Computed values

compound	space group	case	theory	remark	zero phonon line (electron capture at charge +1) [eV]	relaxation energy (electron capture at charge +1) [eV]	mean phonon energy (electron capture at charge +1) [meV]	lower bound on the Huang Rhys factor (electron capture at charge +1)	classical barrier to nonradiative capture (electron capture at charge +1) [eV]	emission peak if radiative (electron capture at charge +1) [eV]
SiP2O7	P63/m	Nb on Si's site	r2SCAN with HSE06 band edges	further charges may be stable	4.25	1.02	117	8.8	2.54	3.23